Simulation summary

formula, system, method, remark, result
gas-phase dissociation AsH2(tBu) → AsH2 + tBu, -, B2GP-PLYP-D3(BJ)//ωB97X-D3(BJ), not checked against measurements, bond dissociation energy D_0 2.38 eV
a-InGaZnO (In:Ga:Zn = 1:1:2), "O atom (bonded to 1 In and 3 Zn; 3.41 Å from the defect) at an O vacancy holding two H (charge +2; as one H on metal and a hydroxyl; the missing O was bonded to 1 In, 1 Ga and 2 Zn; nearest metals In at 2.0 Å, Zn at 2.2 Å, Zn at 2.4 Å, Ga at 2.6 Å and Zn at 3.5 Å)", r²SCAN, such values missed their lab check; a learned potential made the glass; includes a lasting rearrangement of the glass, ¹⁷O quadrupolar coupling constant C_Q -3.09 MHz; η (EFG) 0.46
isolated neutral Zn–Au atom pair, lowest-energy electronic solution found, scalar-relativistic r2SCAN, -, ε_HOMO(R = 1.4 Å) -4.29 eV; ε_HOMO(R = 1.5 Å) -4.42 eV; ε_HOMO(R = 1.6 Å) -4.53 eV; ε_HOMO(R = 1.8 Å) -4.75 eV; ε_HOMO(R = 2 Å) -4.93 eV; ε_HOMO(R = 2.2 Å) -5.09 eV
non-crystalline SiO₂ with 4.1 surface OH groups per square nanometer, "tris(acetylacetonato)ruthenium adsorbed on a full inhibitor layer of acetic acid (bound by AcOH + OH* → C2H3O2* + H2O; 3.4 per nm²), less one molecule per cell,, A = 1.45 nm² per cell", HSE06-D3(BJ)//r2SCAN+rVV10, not checked against measurements; crowded by its periodic images; one patch of a glass that a learned potential made; the slab has a lower form, non-dissociative adsorption energy (negative if bound) -1.19 eV
gas-phase ion-pair formation e⁻ + Ga(acac) → Ga⁺ + acac⁻ + e⁻, acac: acetylacetonato, PBE0-D3(BJ)//ωB97X-D3(BJ), not checked against measurements, thermochemical reaction threshold ΔE(0 K) 7.60 eV
non-crystalline Ta₂O₅ with 4.7 surface OH groups per square nanometer, "reaction C4H12NSi* + H2 → C4H13NSi + H* at a full inhibitor layer of bis(dimethylamino)dimethylsilane (bound by SiMe2(NMe2)2 + H* → SiC4H12N* + C2H7N; 3.1 per nm²), A = 1.27 nm² per cell", rev-vdW-DF2//r2SCAN+rVV10, r2SCAN+rVV10 missed its lab check on layers' densities and losses; one patch of a glass that a learned potential made; the slab has a lower form, reaction energy from the separated reactants to the separated products 1.33 eV
the product complex of the gas-phase ligand exchange Pt(acac)2 + Zn(C2H5)2 → Pt(C2H5)(acac) + Zn(C2H5)(acac), singlet; acac: acetylacetonate, PW6B95-D3(BJ)//ωB97X-D3(BJ), not checked against measurements, relative enthalpy at 298 K (vs. separated reactants) -123.0 kJ mol⁻¹
La-doped monoclinic Hf₀.₅Zr₀.₅O₂ (P21/c) with La on 6.25% of cation sites and charge-compensating vacancies on 1.56% of O sites, "in-plane cell vectors of the polar phase's (111) plane scaled by +2% biaxial strain, own orientation of lowest energy, one special quasi-random Hf₁₅Zr₁₅La₂O₆₃ cell", r2SCAN+rVV10, -, mean Born dynamical charge of La 4.33 e; mean Born dynamical charge of Hf 5.18 e; mean Born dynamical charge of Zr 5.24 e; mean Born dynamical charge of O -2.62 e
an extra Zn atom in hydrogenated amorphous silicon carbonitride (SiCN:H) with 39% H, "charge 0, mean over cells' lowest sites", r²SCAN, this method missed its lab check; the glass is a bond-switching model, distance between Zn and the closest atom 1.67 Å
"hydroxylated (-111) surface of monoclinic ZrO₂, with 4.5 bridging OH groups per nm²", "Hf(NO3)4 adsorbed, A = 1.33 nm² per cell", optB88-vdW//r2SCAN+rVV10, not checked against measurements; includes a rearrangement of the surface; the adsorbed molecule has a nearly broken bond, non-dissociative adsorption energy (negative if bound) -3.48 eV
dissociation of adsorbed CH₃OH into adsorbed CH₃ and OH on the Si-terminated TaSi₂(10-12) surface, -, RPBE//rev-vdW-DF2, "a structure isn't fully relaxed; a lower path, on which other bonds change too, may exist", activation energy from the adsorbed reactant 1.11 eV; transition-state energy referenced to the vapor-phase reactant 1.07 eV
low-density a-InGaZnO₄ model with ρ = 5.53 g·cm⁻³, "O atom (bonded to 3 In and 1 Ga; 3.37 Å from the defect) at an O vacancy (charge 0; the missing O was bonded to 3 In and 1 Ga; nearest metals In at 1.5 Å, Ga at 1.8 Å, In at 2.6 Å, In at 2.7 Å and Ga at 3.2 Å)", LAK on r2SCAN geometries, such values missed their lab check; a learned potential made the glass; includes a lasting rearrangement of the glass, ¹⁷O quadrupolar coupling constant C_Q -2.07 MHz